Compound; Symmetry; Case; Theory; Computed smallest direct gap [eV]
Al3P2As; Imm2; (010) surface, 17.6 Å film; DFT-PBEsol; 1.474